First-principles data

Compound & Symmetry & Case & Method & Remark & Result \\
\hline
CsCl-type IrAl & - & geometry optimized at the r²SCAN level & LAK + Boltzmann transport with a constant mean free path & the same calculation in r2SCAN missed its lab check; the mean Hall coefficient's sign depends on the scattering that is assumed & ordinary weak-field Hall coefficient at 295 K (negative if electron-like) -4.67 ×10⁻¹⁰ m³/C \\
free-standing (101) slab of tetragonal (P42/nmc) HfO$_2$ with 5 cation layers & - & indices for (a, b, c) = (3.6, 3.6, 5.2) Å, 3 HCl(ads) per 45 Å² on each side & r2SCAN+rVV10 & not checked against measurements; it may have no barrier to the lower form; only metastable & effective coordination number in cation layer 1 (counted from the surface, mean of both faces) 5.9; effective coordination number in cation layer 2 (counted from the surface, mean of both faces) 6.3; effective coordination number in cation layer 3 (counted from the surface, mean of both faces) 6.5 \\
Ru & Fm-3m & Cr on Ru's site at the coherent twin boundary on (111) & r²SCAN & - & Bader charge of Cr (on the site nearest the fault plane) 0.86 e; distance from Cr to its nearest atom (on the site nearest the fault plane) 2.636 Å; Bader charge of Cr (far from the fault) 0.87 e; distance from Cr to its nearest atom (far from the fault) 2.681 Å; relaxation volume (far from the fault) -0.4 Å³ \\
hydroxyl-covered α-Al$_2$O$_3$(0001) surface bearing 15.3 bridging OH groups nm⁻² & - & reaction O-H* + W(NtBu)2(NMe2)2 → O-W(NtBu)2(NMe2)* + HNMe2 (first ligand exchange), lateral cell area of 1.37 nm² & transition-state theory on HSE06-D3(BJ)//r2SCAN+rVV10 & r2SCAN+rVV10 missed its lab check on barriers; a lower path may exist & log10 of the rate constant of crossing the barrier in s⁻¹ (from the adsorbed state, 100 °C) 2.1; log10 of the rate constant of crossing the barrier in s⁻¹ (from the adsorbed state, 200 °C) 4.1; log10 of the rate constant of crossing the barrier in s⁻¹ (from the adsorbed state, 300 °C) 5.3; log10 of the rate constant of crossing the barrier in s⁻¹ (from the adsorbed state, 400 °C) 6.2 \\
t-phase Hf$_{0.5}$Zr$_{0.5}$O$_2$ (space group P42/nmc) with 6.25 cation% Ce & - & film constrained in plane to the (111) net of the polar phase, biaxially strained by -2%, own lowest-energy orientation, alloy modeled by one Hf$_{15}$Zr$_{15}$Ce$_2$O$_{64}$ SQS & r2SCAN+rVV10 & not checked against measurements; the tetragonal cell is distorted, and is tetragonal only on average & mean optical permittivity 4.93 \\
rhombohedral Al$_4$C$_3$ & - & - & r2SCAN+rVV10//rev-vdW-DF2 & not checked against measurements & harmonic free energy of formation at 200 °C -0.216 eV/atom; harmonic free energy of formation at 300 °C -0.211 eV/atom; harmonic free energy of formation at 400 °C -0.206 eV/atom \\
isolated neutral Sn–Re atom pair & - & lowest potential curve found, separated-atom asymptote set to zero & scalar-relativistic r2SCAN & not checked against measurements & interaction energy (0.4 Å apart) 8239.1 eV; interaction energy (0.45 Å apart) 5694.7 eV; interaction energy (0.5 Å apart) 4061.7 eV; interaction energy (0.6 Å apart) 2218.7 eV; interaction energy (0.7 Å apart) 1270.2 eV; interaction energy (0.8 Å apart) 746.0 eV \\
wet-etch reaction in which OH⁻(aq) breaks the Si-Si bond of silicon native oxide modeled as a SiH(OSiH$_3$)(SiH$_3$)-SiH$_3$ cluster & - & microsolvated by 3 extra waters, 1 mol/L etchant, associative route & PBE0-D3(BJ)/SMD//B3LYP-D4 & this method missed its lab check & Gibbs energy of the reactant complex relative to the separated reactants (25 °C) 33.6 kJ/mol; Gibbs energy of the first intermediate relative to the separated reactants (adduct, 25 °C) 14.7 kJ/mol; Gibbs energy of the second transition state relative to the separated reactants (Si-Si breaks, 25 °C) 27.8 kJ/mol; Gibbs energy of the second intermediate relative to the separated reactants (with the bond broken and a new group on the center, 25 °C) 9.4 kJ/mol; Gibbs energy of the third transition state relative to the separated reactants (H transfer, 25 °C) 8.1 kJ/mol; Gibbs energy of the product complex relative to the separated reactants (25 °C) -83.8 kJ/mol \\
α-quartz SiO$_2$ & - & (P$_{Si}$ + F$_{O}$) complex, charge +1, spin 1/2, about C1 symmetry, nucleus: O with 2 Si at 1.62 Å, 2.77 Å from the atom with the most spin & r2SCAN on HSE06 geometries & this charge is never the stable one; in a test radical the isotropic part was over 25% off the all-electron value & isotropic ¹⁷O hyperfine coupling a -66.9 MHz; axial ¹⁷O hyperfine coupling b (A∥ = a + 2b) -11.5 MHz \\
non-crystalline InGaZnO$_4$ & - & O atom (neighbours Zn at 1.94 Å (which has 5 O), Zn at 2.06 Å (4 O), In at 2.08 Å (5 O), In at 2.17 Å (5 O)), pristine, quenched model 1, 1 eV broadening, energies calibrated against the measured ZnO peak & LAK with a full core hole on r2SCAN geometries & not checked against measurements; a learned potential made the glass & peak cross-section of the O K-edge absorption (1st of 3 peaks) 0.86 Mb; peak cross-section of the O K-edge absorption (2nd of 3 peaks) 0.75 Mb; peak cross-section of the O K-edge absorption (3rd of 3 peaks) 0.73 Mb \\
isolated neutral Cu–W atom pair & - & lowest electronic state identified & scalar-relativistic r2SCAN & - & highest occupied orbital energy (0.8 Å apart) -4.42 eV; highest occupied orbital energy (0.9 Å apart) -4.21 eV; highest occupied orbital energy (1 Å apart) -4.11 eV; highest occupied orbital energy (1.1 Å apart) -4.64 eV; highest occupied orbital energy (1.2 Å apart) -4.62 eV; highest occupied orbital energy (1.3 Å apart) -4.57 eV \\
amorphous Si$_3$N$_4$ surface with 4.3 NH$_2$ nm⁻² and 4.3 NH nm⁻² & - & reaction N-H* + MoOF4 → N-MoOF3* + HF, 1.16 nm² supercell, gas pressure 10 Pa & transition-state theory on HSE06-D3(BJ)//r2SCAN+rVV10 & r2SCAN+rVV10 missed its lab check on sticking probabilities; an electron probably moves on adsorption; its edge-sharing tetrahedra may be unusually reactive; one patch of a glass that a learned potential made; the slab has a lower form; with estimated vibrations & Arrhenius activation energy of the reaction from the adsorbed state (250 °C) 0.71 eV; log10 of the rate constant of the reaction from the adsorbed state in s⁻¹ (250 °C) 7.3 \\
gas-phase dissociation RhCp(PMe3) → RhCp + PMe3 & - & - & r2SCAN-D4//ωB97X-D3(BJ) & not checked against measurements; a ground state's spin is unsure & bond dissociation energy at 0 K 2.23 eV \\
gas-phase ion-pair process e⁻ + Zr(NH$_2$)$_2$ → Zr(NH$_2$)⁺ + NH$_2$⁻ + e⁻ & - & - & B2GP-PLYP-D3(BJ)//ωB97X-D3(BJ) & not checked against measurements; a ground state's spin is unsure & thermochemical threshold energy at 0 K 9.63 eV \\
In-Zn-O in the amorphous phase (In:Zn at. ratio 5:1) & - & H atom (neighbours Zn at 1.82 Å (which has 4 O), In at 2.11 Å (5 O), In at 2.16 Å (5 O), In at 2.38 Å (4 O); nearest O at 2.50 and 2.54 Å) at an O vacancy holding one H (charge 0; as H on metal; the missing O was bonded to 3 In and 1 Zn; nearest metals Zn at 2.1 Å, In at 2.1 Å, In at 2.2 Å, In at 2.4 Å and In at 3.4 Å) & LAK on r2SCAN geometries & a learned potential made the glass; it may ionize in a larger cell; this form is never the stable one in HSE06 & net s spin on the atom (in its PAW sphere) 0.006 electrons \\
the reaction SiH* → H* + Si* on Si-terminated Mo3Si(110) & - & - & optB88-vdW//rev-vdW-DF2 & not checked against measurements & reaction energy (each species adsorbed separately) 0.14 eV \\
amorphous Si:H at 10 at.% H concentration (cell composition H$_{12}$Si$_{108}$) & - & reaction Si-Si + HF → Si-F + H-Si of one molecule with one Si-Si bond, at one 2.43 Å bond picked for a low product, with the attacked Si bonded to 4 Si, and the leaving Si to 4 Si at angles of 62°, 91° and 119° to the bond, with the molecule beside it, before it reacts & r2SCAN+rVV10 & a learned potential made the glass & Bader charge of the attacked Si -0.21 e; Bader charge of the leaving Si -0.11 e; Bader charge of the molecule's F -0.80 e; Bader charge of the transferred H 0.59 e \\
single Cu adatom at a B-type step on Cu(111) with Ru in every other edge site & - & - & transition-state theory on r2SCAN+rVV10 with PBEsol's prefactor & this method missed its lab check on barriers; the added element's arrangement is assumed & rate per path of hopping along the step's foot (25 °C) 78000 s⁻¹; rate per path of hopping along the step's foot (100 °C) 2.5e+06 s⁻¹; rate per path of hopping along the step's foot (250 °C) 1.3e+08 s⁻¹; rate per path of hopping along the step's foot (400 °C) 1.2e+09 s⁻¹ \\
amorphous SiN:H containing 20 at.% hydrogen (modeled as Si$_{44}$N$_{62}$H$_{26}$) & - & one CO2 molecule, lowest-energy site in one cell, centered 2.61 Å from the nearest atom of the pristine glass, shortest contact O–H 2.14 Å & PBE0-D3(BJ) on r2SCAN+rVV10 geometries & not checked against measurements; the glass is a bond-switching model; for the intact gas, which may also react with the glass & solution energy (from the free gas, negative if bound) -0.63 eV \\
clean (110) surface of molybdenum & - & surface Mo atom (bonded to H and 10 Mo, and to Si of the adsorbate; level with the adsorbate-free surface's top heavy atom; one of 2 alike) beside reacted SiH4 (split into SiH (on Mo) and 3 × H (on Mo)), at a coverage of 0.89/nm² & RPBE ΔSCF on r2SCAN+rVV10 geometries & its lab check passed, but had no case like this; other products may be lower & core-level Mo 3d5/2 binding energy (from the Fermi level, calibrated to one measured line) 227.68 eV; core-level Mo 3d5/2 binding-energy shift (relative to the substrate's own line) -0.21 eV \\
isolated neutral Ti–Xe atom pair & - & lowest potential curve found, separated-atom asymptote set to zero & scalar-relativistic LDA & not checked against measurements & interaction energy (0.6 Å apart) 1076.6 eV; interaction energy (0.7 Å apart) 636.8 eV; interaction energy (0.8 Å apart) 404.9 eV; interaction energy (0.9 Å apart) 269.5 eV; interaction energy (1 Å apart) 182.0 eV; interaction energy (1.1 Å apart) 122.2 eV \\
the reaction tmeda* → CH3N(CH3)CH2CHN(CH3)CH3* + H* on Ni/Si-terminated NiSi(010) (axes b < a < c) & - & tmeda: tetramethylethylenediamine & r2SCAN+rVV10//rev-vdW-DF2 & not checked against measurements & reaction energy (each species adsorbed separately) -1.00 eV \\
Cl_Ni defect 4.2 Å beneath the Al/Ni-terminated (110) surface of NiAl & - & - & RPBE on rescaled rev-vdW-DF2 geometries & the same calculation in rev-vdW-DF2 missed its lab check on pure metals & substitution energy (Cl taken from gaseous HCl minus ½ H2, Ni returned to ferromagnetic solid Ni) 4.58 eV \\
an isolated pair of neutral Sr and Y atoms & - & lowest electronic state found, positive if the Y end is positive & scalar-relativistic r2SCAN & - & dipole moment (0.7 Å apart) -0.35 D; dipole moment (0.8 Å apart) -0.34 D; dipole moment (0.9 Å apart) -0.24 D; dipole moment (1 Å apart) -0.10 D; dipole moment (1.1 Å apart) -0.28 D; dipole moment (1.2 Å apart) -0.17 D \\
silicon (100) surface (2×1) whose dimers each carry one hydrogen atom and one OH group, with all the groups on the same side of the row & - & surface O atom (bonded to H, and to Si of the adsorbate; donating an H bond to O; 1.8 Å above the adsorbate-free surface's top heavy atom) beside reacted SiHCl3 (split into Cl2H2OSi (with OH from the slab, with no bond to the surface) and Cl (on Si)), at a coverage of 0.85/nm² & r2SCAN on r2SCAN+rVV10 geometries & other products may be lower & Bader charge of O (ground state) -1.47 e; Bader charge of O (with the core hole, counting its charge) -0.88 e \\
an isolated pair of neutral Ca and Sn atoms & - & lowest electronic state found, head-on collision, by centre-of-mass energy & scalar-relativistic ωB97M-V & not checked against measurements & distance of closest approach (at 1000 eV) 0.603 Å; distance of closest approach (at 3000 eV) 0.4105 Å \\
aqueous cleavage of the Hf-O bond of Hf(OH)3-OY(OH)2(H2O) (a cluster model of doped or mixed HfO2) by OH⁻ & - & hydrolytic pathway, 1 M etchant, 3 added explicit waters & B3LYP-D4/C-PCM & this method missed its lab check; the metal has fewer neighbors than in many solids, so may react far more easily than its film; the metal may hold too few waters; ωB97M-V's barriers on metals are below measured ones; forms with a further bridge, which can be much lower, were left out & Gibbs energy rise at 25 °C (between the two points that set ωB97M-V's barrier) 52.1 kJ/mol \\
In-Ga-O in the amorphous phase (In:Ga at. ratio 2:1) & - & Ga atom (neighbours O at 1.87, 1.89, 1.95 and 1.98 Å; H at 1.93 Å; nearest metal In at 3.03 Å; 1.93 Å from the defect) at an O vacancy holding one H (charge -1; as H on metal; the missing O was bonded to 3 In and 1 Ga; nearest metals In at 1.7 Å, Ga at 2.2 Å, In at 2.2 Å, Ga at 2.5 Å and Ga at 3.5 Å) & HSE06 on r2SCAN geometries & such values missed their lab check; a learned potential made the glass; metals trap two of the electrons, and in HSE06 such forms are almost never as stable as charge +1 & quadrupole coupling C_Q of ⁷¹Ga 11.0 MHz; field-gradient asymmetry η 0.34 \\
interstitial O near the a-SiO$_2$/a-InGaZnO$_4$ interface & - & site 6.2 Å into a-InGaZnO$_4$ as measured from interface 2, bonding partners 1 In + 1 O + 1 Zn and 2 Ga + 1 In + 1 Zn in charge states +2 and -2, respectively & HSE06 & one site in one model; a metastable level; includes a wider rearrangement of the stack; not converged with the cell's size; its depth differs with its charge; this method missed its lab check; includes rebonding & vertical level above valence band of amorphous InGaZnO4 (charge -1 to -2) 3.32 eV; relaxation energy after the vertical transition (charge -1 to -2) 1.88 eV; vertical level above valence band of amorphous InGaZnO4 (charge -2 to -1) 0.29 eV; relaxation energy after the vertical transition (charge -2 to -1) 1.16 eV; mass-weighted displacement ΔQ between the charge states (-1/-2) 17.0 amu^½ Å \\
gaseous CrO2HEt & - & name: ethylhydridodioxochromium & binary-encounter-Bethe (BEB) theory on Hartree-Fock orbitals with an ωB97M-V threshold & not checked against measurements; its ionization threshold is unsure; Hartree-Fock's electronic state may differ from DFT's & total electron-impact ionization cross section at 12 eV 0.115 Å²; total electron-impact ionization cross section at 15 eV 0.719 Å²; total electron-impact ionization cross section at 20 eV 2.69 Å²; total electron-impact ionization cross section at 30 eV 6.18 Å²; total electron-impact ionization cross section at 50 eV 9.56 Å²; total electron-impact ionization cross section at 70 eV 10.6 Å² \\
CH$_3$O* → CH$_3$* + O* on the Al-terminated θ-CuAl$_2$(001) surface & - & - & optB88-vdW//rev-vdW-DF2 & not checked against measurements & reaction energy (each species adsorbed separately) -1.60 eV \\
amorphous In-Ga-Zn oxide (In:Ga:Zn = 2:1:2) & - & Ga atom (with a share of the trapped electrons; neighbours O at 1.86, 1.87 and 1.96 Å; nearest metal Zn at 2.47 Å; 4.33 Å from the defect) at an O vacancy holding one H (charge -1; as H on metal; the missing O was bonded to 2 In and 2 Zn; nearest metals Zn at 2.0 Å, In at 2.1 Å, In at 2.3 Å, Zn at 2.4 Å and Ga at 2.7 Å) & r²SCAN & a learned potential made the glass; it may ionize in a larger cell; metals trap two of the electrons, and in HSE06 such forms are almost never as stable as charge +1 & gain of s electrons in the atom's sphere (relative to the same atom without the defect) 0.12 \\